DFT results

WC run on monoclinic ordered Sc₃SiTe₀.₅Se₁.₅ (space group C2) finished: density of states within about 0.4 eV of the Fermi level = 0.392 states/eV per atom
DFT (LDA) run on rhombohedral BaPH (space group R3m) finished: volume = 23.0 Å³/atom
DD-RSH-CAM+SOC run on Y2InCu3O6 (space group C2/m), at 12 GPa finished: calculated band gap = 4.35 eV
DFT-r2SCAN run on orthorhombic ordered Ta₁.₅Nb₀.₅Rh₂In (space group Amm2), +1.6% biaxial strain in the (010) plane, other dimensions held finished: mean distance to the nearest neighbour = 2.722 Å, shortest distance from Nb to its first shell of neighbours = 2.682 Å, longest distance from Nb to its first shell of neighbours = 3.416 Å
PET-OMat-S+D3(BJ) (machine-learned potential) run on monoclinic Ag₂CO₃ (space group P2₁/m), +1.5% biaxial strain in the (010) plane, other dimensions held (remark: without LO-TO splitting) finished: top optical phonon = 1469 cm-1
DFT-PBEsol run on CsLiSnBr5Cl (space group P1) finished: bulk modulus = 12 GPa
DFT-HSE06 run on tetragonal B₂CSe (space group I-42d), on the lattice of B2CS finished: calculated smallest direct gap = 1.514 eV
DFT-r2SCAN run on B2 TiAl (remark: without LO-TO splitting) finished: top optical phonon = 330 cm-1
DFT-PBEsol run on rhombohedral Sr₂LaNbO₆ (space group R-3) finished: static permittivity = 56.5; vs expt.: Sr(La0.5Nb0.5)O3 (alloy, P21/c): static permittivity 37 (ceramic, microwave)
DFT-r2SCAN run on SrLi4P2 (space group R-3m) finished: volume = 17.8 Å³/atom
DFT-r2SCAN run on rhombohedral AlBAs₂ (space group R3m), at 20 GPa finished: volume = 15.6 Å³/atom
DFT-r2SCAN run on rhombohedral MgTe (space group R3m), +0.5% biaxial strain in the (0001) plane finished: lattice constant a = 4.598 Å, lattice constant c = 33.43 Å, density = 3.709 g/cm³, mean distance to the nearest neighbour = 2.804 Å, shortest distance from Te to its first shell of neighbours = 2.804 Å, longest distance from Te to its first shell of neighbours = 2.809 Å; vs expt.: unstrained MgTe (wurtzite, P63mc): density 3.85 g/cm³
SevenNet-0 (machine-learned potential) run on monoclinic Ta₅Pt (space group C2/m), -0.75% biaxial strain in the (100) plane finished: volume = 17.8 Å³/atom
DFT-r2SCAN run on ScTaP (space group P4/nmm) finished: density of states within about 0.2 eV of the Fermi level = 0.458 states/eV per atom, Drude plasma energy (mean over directions) = 4.015 eV, Drude plasma energy (in the basal plane) = 4.468 eV, Drude plasma energy (along c) = 2.905 eV, resistivity times mean free path, ρλ (mean over directions) = 16.39 10⁻¹⁶ Ω m², resistivity times mean free path, ρλ (in the basal plane) = 13.53 10⁻¹⁶ Ω m²
SCAN run on monoclinic BeZnTeSe (space group Cc) (remark: doubtful: it includes the strain energy of another functional's geometry) finished: energy of mixing from BeZnTe2 and BeZnSe2 in the I-42d structure = 20.18 meV/atom
DFT-PBEsol run on hexagonal Hf₂S (space group P6₃/mmc), -1.2% uniaxial strain along [11-20] (remark: doubtful) finished: density of states within about 0.2 eV of the Fermi level = 0.476 states/eV per atom
DFT-PBEsol run on rhombohedral ordered Mg₀.₆Hg₀.₄O (space group R-3m) finished: volume = 11.3 Å³/atom
DFT-r2SCAN run on trigonal TaRuN₂ (space group P321) finished: density = 11.64 g/cm³, mean distance to the nearest neighbour = 2.032 Å, lattice constant a = 5.200 Å, lattice constant c = 5.666 Å, mean distance from the Ru site to its first shell of neighbours = 2.120 Å
SevenNet-0 (machine-learned potential) run on trigonal GaAlBAs₃ (space group P3m1) (remark: without LO-TO splitting) finished: top optical phonon = 534 cm-1
DFT-r2SCAN run on rhombohedral TaNbCuAl₃ (space group R3m), +1% uniaxial strain along [1-100] finished: lattice constant a = 5.151 Å, lattice constant c = 11.87 Å, density = 7.687 g/cm³, mean distance to the nearest neighbour = 2.607 Å, shortest distance from Ta to its first shell of neighbours = 2.881 Å, longest distance from Ta to its first shell of neighbours = 3.174 Å
PET-MAD-S 1.6 (machine-learned potential) run on In2Ga3Al2P7 (space group R3m) finished: shear modulus (Hill average) = 41.68 GPa, Young's modulus (Hill average) = 105.3 GPa, elastic constant C11 = 136.9 GPa, elastic constant C12 = 46.42 GPa, elastic constant C13 = 36.93 GPa, elastic constant C33 = 154.6 GPa
DFT-HSE06 run on YInN2 (space group I41/amd), on the lattice of ScInN2 finished: calculated band gap = 2.81 eV
DFT-PBEsol run on tetragonal NbZrCu₂ (space group P4mm) finished: volume = 15.8 Å³/atom
PET-OMat-S (machine-learned potential) run on tetragonal YFe₂P₂ (space group I4/mmm) finished: volume = 13.9 Å³/atom